Simulation summary

N$_2$* on Al-terminated D0₂₃ (tI16) ZrAl$_3$(110); r²SCAN+rVV10//rev-vdW-DF2 (remark: the same calculation in rev-vdW-DF2 missed its lab check on binding energies); harmonic free energy of adsorption at 10 Pa (200 °C) 0.57 eV; harmonic free energy of adsorption at 10 Pa (300 °C) 0.82 eV; harmonic free energy of adsorption at 10 Pa (400 °C) 1.07 eV
Ti(N(CH3)2)2Cl2 adsorbed on Si/Ti-terminated C54-TiSi2(131) (axes a < b < c); optB88-vdW//rev-vdW-DF2 (remark: the same calculation in rev-vdW-DF2 missed its lab check on binding energies); harmonic free energy of adsorption at 10 Pa (200 °C) -1.60 eV; harmonic free energy of adsorption at 10 Pa (300 °C) -1.25 eV; harmonic free energy of adsorption at 10 Pa (400 °C) -0.90 eV
Ir(C$_2$H$_4$)$_2$(acac) adsorbate on Ir(100), acac: acetylacetonate; optB88-vdW//rev-vdW-DF2 (remark: the same calculation in rev-vdW-DF2 missed its lab check on binding energies); harmonic free energy of adsorption at 10 Pa (200 °C) -1.95 eV; harmonic free energy of adsorption at 10 Pa (300 °C) -1.62 eV; harmonic free energy of adsorption at 10 Pa (400 °C) -1.29 eV
Si/Ti-terminated Ti$_5$Si$_3$(0001) with adsorbed CO$_2$; rev-vdW-DF2 (remark: this method missed its lab check on binding energies; the program warned about an electronic state); harmonic free energy of adsorption at 10 Pa (200 °C) -1.08 eV; harmonic free energy of adsorption at 10 Pa (300 °C) -0.83 eV; harmonic free energy of adsorption at 10 Pa (400 °C) -0.59 eV
Al(C2H5)2(hfac) adsorbed on Al/Cu-terminated η2-CuAl(001) (axes b < c < a), hfac: hexafluoroacetylacetonate; optB88-vdW//rev-vdW-DF2 (remark: the same calculation in rev-vdW-DF2 missed its lab check on binding energies); harmonic free energy of adsorption at 10 Pa (200 °C) -1.58 eV; harmonic free energy of adsorption at 10 Pa (300 °C) -1.24 eV; harmonic free energy of adsorption at 10 Pa (400 °C) -0.91 eV
H$_2$ on Rh(100); rev-vdW-DF2 (remark: this method missed its lab check on binding energies; some starts fell apart, so it may be short-lived); harmonic free energy of adsorption at 10 Pa (200 °C) 0.61 eV; harmonic free energy of adsorption at 10 Pa (300 °C) 0.74 eV; harmonic free energy of adsorption at 10 Pa (400 °C) 0.87 eV
Hacac adsorbed on Al/Cu-terminated θ-CuAl2(101), Hacac: acetylacetone (enol); optB88-vdW//rev-vdW-DF2 (remark: the same calculation in rev-vdW-DF2 missed its lab check on binding energies); harmonic free energy of adsorption at 10 Pa (200 °C) 0.01 eV; harmonic free energy of adsorption at 10 Pa (300 °C) 0.30 eV; harmonic free energy of adsorption at 10 Pa (400 °C) 0.59 eV
PF$_3$ on Al-terminated Ni$_2$Al$_3$(10-11); optB88-vdW//rev-vdW-DF2 (remark: the same calculation in rev-vdW-DF2 missed its lab check on binding energies; an adsorbate has partly split; some starts fell apart, so it may be short-lived); harmonic free energy of adsorption at 10 Pa (200 °C) -0.70 eV; harmonic free energy of adsorption at 10 Pa (300 °C) -0.46 eV; harmonic free energy of adsorption at 10 Pa (400 °C) -0.22 eV